Computed values

Na2PuCl6 (C2/m) / DFT-PBEsol / formation energy: -1.81 eV/atom